DFT results

Within r²SCAN+SOC, Hf2 N6 V1 Zr3 (C2) is found to have a theoretical E$_g$ of 0.00 eV. rock-salt TiC (Fm-3m) (at 5 GPa) was studied in GGA-PBEsol, where its theoretical E$_g$ equals 0.00 eV. In2GaAl2P5 (R3m) was studied in PET-MAD-S 1.6+D3(BJ) (machine-learned potential), where its C$_{44}$ equals 34.85 GPa. Hg3ZnSe4 (P3m1) was studied in GGA-PBEsol, where its mean atomic volume equals 27.3 Å³ per atom.